DFT results

Calculations on CsK₂O (cesium potassium oxide) in P-1, no. 2 with r2SCAN+rVV10 yield a bulk modulus B_0 of 6 GPa. Calculations on LaRuIrSi2 in I-4m2 with r2SCAN yield a bulk modulus B_0 of 141 GPa.